Sr2Co2Ge2N (C2/m) by r²SCAN (remark: The state that began with all its spins parallel has moments of quite other sizes, and lies 11 meV per spin above this order in r2SCAN, which is far less than in the model. So its spins don't follow the model, and none of these values can be relied on) => Weiss temperature θW 53 K
orthorhombic Ba2BiCoO5 (Cmc2_1, orthorhombic) by r²SCAN => Weiss temperature θW -342 K, bandwidth of spin-wave excitations 48 meV, maximum spin-wave velocity 26 km s⁻¹, lowest magnon propagation speed 0.53 km s⁻¹